DFT results

rVV10 gives CrPd2Ag (P4/mmm) (at a pressure of 16 GPa) a magnetic moment of 0.84 μB/atom.